formula & case & functional & remark & result \\
\hline
HF/Ge(100) at a coverage of 6.3 HF per nm² (starting from the clean p(2×2) buckled-dimer surface) & recoil ejection of HF from the surface, kick along the outward normal to the group HF as a whole, which has no covalent bonds to the surface and whose F is outermost, 1.28 nm² cell at 0 K & HSE06 on r²SCAN geometries & the same calculation in r2SCAN missed its lab check on differences between elements' cohesive energies & frozen-fragment dissociation energy for loss of neutral HF 1.07 eV \\
gas-phase abstraction Ta((CH3)3CN)(N(CH3)2)3 + OH → Ta(CH3C(CH2)(CH3)N)(N(CH3)2)3 + H2O & - & ωB97X-D3(BJ) & - & q_Ta (Hirshfeld, product 1) 0.67 e; newly formed O–H bond distance in product 2 0.96 Å; O–H Mayer bond order in the second product (new bond) 1.00; q$_{Hirshfeld}$(O) in product 2 -0.33 e \\